Computed values

| Compound | System | Method | Remark | Stable charge q between the valence and conduction band edges of a-InGaZnO4 [e] |
|---|---|---|---|---|
| defect complex of Ti_Ga and H near the interface of amorphous HfO2 on amorphous InGaZnO4 | 2.9 angstroms inside the InGaZnO4 (amorphous) from interface 1 | HISS | one site in one model; shallow levels aren't counted | 2 |
| regular Si atom (as a self-trapping site) near the interface of amorphous SiO2 on amorphous InGaZnO4 | z = 0.1 Å into a-InGaZnO4 (z = 0 at interface 2), bonding neighbors: 4 O | TASK | one site in one model; shallow levels aren't counted | 0.00 |
| an Al vacancy with added 2 H near the interface of amorphous Al2O3 on amorphous InGaZnO4 | 1.8 Å into the amorphous Al2O3 from interface 1 | DFT (r2SCAN) | one site in one model; shallow levels aren't counted | -1 |